First-principles data

compound & space group & case & functional & result \\
\hline
Cu2InAlTe4 & I-4 & neutral Cu vacancy & r2SCAN+rVV10 & change of the net moment by a vacancy 0.00 μB \\
orthorhombic TiSnO4 & Cmmm & - & HSE06 hybrid DFT & complexity factor of the electrons in HSE06 0.9; electron mass in HSE06, in the lightest direction 0.60 mₑ; electron mass in HSE06, in the heaviest direction 0.81 mₑ; least vertical distance from the electrons' band to the next, near its edge, in HSE06 1.17 eV; assured complexity factor of the electrons in HSE06 0.9; assured density-of-states mass of the electrons in HSE06 0.68 mₑ \\